Simulation summary

Compound & System & Theory & Remark & Result \\
\hline
NH$_2$/NH-terminated β-Si$_3$N$_4$(0001) (6.0 NH$_2$ nm⁻², 6.0 NH nm⁻²) & band of the rock of NH2 bonded to Si (mixed with the bend of NH bonded to two Si; 7 modes per cell) at the reacting site before the step N-MoF5* + N2H4 → N-MoF4(NHNH2)* + HF (earlier: MoF6 binds at N-H and loses F as HF; one surface proton had also moved), 1.5 nm² cell & GGA-PBEsol & not checked against measurements; less sure, as it couples to atoms that were held & infrared intensity I$_⊥$ (per cell, field perpendicular to the surface plane) 6.3 km/mol \\
(001) face of silicon (2×1 structure, rest of the surface covered with H) & band of the antisymmetric stretch of H bonded to two Si (one mode per cell) at the reacting site after the step Cl* + H* → HCl(g) (with both atoms from the first of two neighbouring top atoms that aren't dimerised (SiH-Cl and SiH-H); each site atom also has an outer H), 2.4 nm² cell & GGA-PBEsol & not checked against measurements; the product may have lower forms & infrared intensity I$_⊥$ (per cell, field perpendicular to the surface plane) 7.4 km/mol \\
hydroxylated m-HfO$_2$($\bar{1}$11) surface (OH coverage: 2.3 nm⁻² terminal, 2.3 nm⁻² bridging) & band of the bend of OH bonded to Hf (one mode per cell) at the reacting site before the step O-H* + HfCl4 → O-HfCl3* + HCl, 1.3 nm² cell & GGA-PBEsol & not checked against measurements; rough, from few k-points & in-plane IR intensity per cell (x + y) 150 km/mol \\
α-cristobalite SiO$_2$(101) surface with 4.9 single silanol groups per nm² & band of the antisymmetric C-H stretch of CH3 bonded to N (the 3rd highest in wavenumber of 3 such; one mode per cell) at the reacting site after the step O-H* + Hf(NEtMe)4 → O-Hf(NEtMe)3* + HNEtMe, 1.6 nm² cell & rev-vdW-DF2 & not checked against measurements; the product may have lower forms & infrared intensity I$_⊥$ (per cell, field perpendicular to the surface plane) 22 km/mol \\
NH$_2$/H-terminated AlN(10$\bar{1}$0) (one NH$_2$ on each surface Al, one H on each surface N) & band of the rock of NH2 bonded to Al (mixed with the Al-N stretch of NH2 bonded to Al; motion of the slab's own bonds; 7 modes per cell) at the reacting site before the step N-H* + HfCl4 → N-HfCl3* + HCl, 0.9 nm² cell & GGA-PBEsol & not checked against measurements; rough, from few k-points & in-plane IR intensity per cell (x + y) 490 km/mol \\
hydroxylated alpha-Al$_2$O$_3$ (0001) carrying 15.3 × 10¹⁴ bridging OH/cm² & band of the symmetric Al-O stretch of O bonded to two Al and Hf (mixed with the Hf-O stretch of O bonded to two Al and Hf; skeletal bend at Al bonded to six O; one mode per cell) at the reacting site after the step O-H* + Hf(OMe)4 → O-Hf(OMe)3* + MeOH, 1.4 nm² cell & GGA-PBEsol & not checked against measurements; the product may have lower forms; less sure, as it couples to atoms that were held; rough, from few k-points & in-plane IR intensity per cell (x + y) 400 km/mol \\
4H-SiC(0001) with each surface Si atom singly terminated by hydrogen & band of the antisymmetric deformation of CH3 bonded to Si (6 modes per cell) at the reacting site after the step Si-H* + SiMe3(NMe2) → Si-SiMe3* + HNMe2, 1.0 nm² cell & GGA-PBEsol & not checked against measurements; the product may have lower forms & infrared intensity I$_⊥$ (per cell, field perpendicular to the surface plane) 5.0 km/mol \\
hydroxylated (010)-oriented β-Ga$_2$O$_3$ surface with 5.8 × 10¹⁴ terminal and 5.8 × 10¹⁴ bridging OH per cm² & band of the torsion of OH bonded to Ga (the higher in wavenumber of 2 such; 2 modes per cell), 1.4 nm² cell & GGA-PBEsol & not checked against measurements; rough, from few k-points & in-plane IR intensity per cell (x + y) 20 km/mol \\